BiNa3O6Zn2 [C2/m]; r²SCAN; K0 105 GPa